{"formula": "MgCd2Te3(33-1)", "sg": "Cc", "xc": "r2SCAN+rVV10", "surface energy [J/m²]": 0.41}
{"formula": "Sc2MgGe2", "sg": "P4/mbm", "case": "(100) surface", "xc": "r2SCAN meta-GGA", "surface energy [J/m²]": 1.30}
{"formula": "hexagonal antiperovskite Ba3SbN", "sg": "P63/mmc", "case": "(10-11) surface", "xc": "r2SCAN meta-GGA", "remark": "may be polar", "surface energy [J/m²]": 0.52}
{"formula": "La6Ir3Ga(20-1)", "sg": "P2_1/m", "xc": "r2SCAN meta-GGA", "surface energy [J/m²]": 0.60}
{"formula": "K2(N3)Br(201)", "sg": "P4/mbm", "xc": "r2SCAN meta-GGA", "surface energy [J/m²]": 0.25}
{"formula": "Ni2Ga", "sg": "P63/mmc", "case": "(10-12) surface, no spin", "xc": "r2SCAN meta-GGA", "surface energy [J/m²]": 1.80}
{"formula": "CuZnS2", "sg": "I-42d", "case": "(102) surface", "xc": "r2SCAN meta-GGA", "surface energy [J/m²]": 0.53}
{"formula": "La8TaV7O32(100)", "sg": "P1", "xc": "r2SCAN meta-GGA", "surface energy [J/m²]": 0.57}
{"formula": "Sc4Te2Se(10-14)", "sg": "R-3m", "xc": "r2SCAN meta-GGA", "surface energy [J/m²]": 0.58}
{"formula": "Ca3Al2Ge3(100)", "sg": "Pnma", "xc": "r2SCAN meta-GGA", "surface energy [J/m²]": 0.75}
{"formula": "Sc2Ir5BeB2", "sg": "P4/mbm", "case": "(311) surface", "xc": "r2SCAN meta-GGA", "surface energy [J/m²]": 2.47}
{"formula": "Hg2CdTe2S(010)", "sg": "Cmc2_1", "xc": "r2SCAN meta-GGA", "surface energy [J/m²]": 0.19}
{"formula": "Pr2ScSi2(211)", "sg": "P4/mbm", "xc": "r2SCAN meta-GGA", "surface energy [J/m²]": 1.22}
{"formula": "CrMo17N36", "sg": "R3m", "case": "(10-14) surface, no spin", "xc": "r2SCAN meta-GGA", "remark": "may be polar", "surface energy [J/m²]": 2.45}
{"formula": "AgZr15O32(31-1)", "sg": "P1", "xc": "r2SCAN meta-GGA", "surface energy [J/m²]": 1.22}
{"formula": "olivine-type NaHoGeO4(121)", "xc": "r2SCAN meta-GGA", "surface energy [J/m²]": 1.16}
{"formula": "CsCl-type LiTl(211)", "xc": "r2SCAN meta-GGA", "surface energy [J/m²]": 0.54}
{"formula": "Ti2VMo2(10-14)", "sg": "R-3m", "xc": "DFT (PBEsol)", "surface energy [J/m²]": 2.63}
{"formula": "Zr3TaO(110)", "sg": "Pm-3m", "xc": "r2SCAN meta-GGA", "surface energy [J/m²]": 2.00}
{"formula": "Zr2NiAs(100)", "sg": "P2_1/m", "case": "spin polarisation off", "xc": "r2SCAN meta-GGA", "surface energy [J/m²]": 1.78}
{"formula": "Ga7MoSi8O28(010)", "sg": "P1", "xc": "r2SCAN meta-GGA", "surface energy [J/m²]": 1.14}
{"formula": "V2GeN(10-12)", "sg": "P6_3/mmc", "xc": "r2SCAN meta-GGA", "surface energy [J/m²]": 1.69}
{"formula": "ScAuGe(0001)", "sg": "P6_3mc", "xc": "DFT (PBEsol)", "surface energy [J/m²]": 1.36}
{"formula": "CuV2O6", "sg": "P-1", "case": "(10-1) surface", "xc": "r2SCAN meta-GGA", "surface energy [J/m²]": 0.44}